Computed values

Within PBE, tetragonal Ru₂CoCuAl₈ in P4/mmm (remark: doubtful: the cell and its end members may not have kept one structure) is found to have an energy relative to the composition-weighted average of RuCuAl₄ and RuCoAl₄ in their I422 forms of -6.615 meV atom⁻¹.